Calculated properties

| Compound | Case | Theory | Average distance from tantalum to the bound phosphoryl oxygen [Å] | Mean bond length ⟨Ta–OH⟩ [Å] | Average Ta–O$_w$ bond distance [Å] | Number of hydrogen bonds donated to outer-sphere water molecules | Number of H-bonds accepted by the solute from the outer waters |
|---|---|---|---|---|---|---|---|
| aqueous [Ta(H2P2O7)(OH)3(H2O)] | octahedral, singlet, ligand bound by 2 phosphoryl O, protonated at phosphoryl O ×2; ligand, in any protonation state: pyrophosphate | B3LYP-D4/C-PCM with 12 explicit outer waters | 2.092 | 1.896 | 2.241 | 5 | 5 |